DFT results

r2SCAN+rVV10 gives Rb2BrCl (P21/m) an atomic volume of 34 Å³/atom. r2SCAN+rVV10 gives CrCsI3 (C2/c) a VB1–VB2 splitting at the VBM of 1.17 eV, a minimum interband spacing to the next-higher band over near-edge electron states of 1.89 eV and a minimum splitting between the top two valence bands near the VBM of 0.96 eV. DD-RSH-CAM with spin-orbit coupling predicts that AlNaTe2 (I4/mcm) has a calculated energy band gap of 2.2 eV. GGA-PBEsol predicts that CrScC2 (Pmmn) has a calculated energy band gap of 0.0 eV.